Simulation summary

CaTiO$_{3}$ (calcium titanium oxide) (R$\bar{3}$), (10$\bar{1}$1) facet, t$_{film}$ = 8.7 Å
functional: r2SCAN meta-GGA
ionization potential: 5.11 eV

SnSi$_{3}$ (tin silicide) (Pmmn), (100) facet, 8.1 Å thick hydrogen-passivated film
functional: DFT (PBEsol)
E$_{vac}$ − E$_{CBM}$: 3.53 eV